TiRuO3 (space group R3c) was studied in vdW-DF2, where its calculated Eg^dir equals 0.584 eV.